Computed values

Tl9Sb2AsS9 (space group No. 156) by revPBE -> m_e* 0.58 m₀